r²SCAN molecular dynamics predicts that the recoil ejection of Cu from the surface of surface obtained by adding 9.1 Cl atoms per nm² to bare Cu(111) (Cu launched straight out along the surface normal, E_recoil = 7.485 eV, 9×Cu-Cu + 3×Cu-Cl bonds, 1.60 Å under the highest atom, A = 0.66 nm², T = 0 K, one run) has a kinetic energy of the Cu along the normal (at 87.12 fs) of 3.28 eV, a kinetic energy of the Cu along the normal (at 105.53 fs) of 2.29 eV, a kinetic energy of the Cu along the normal (at 123.95 fs) of 1.55 eV, a kinetic energy of the Cu along the normal (at 150.29 fs) of 0.98 eV and a kinetic energy of the Cu along the normal (at 181.55 fs) of 0.69 eV.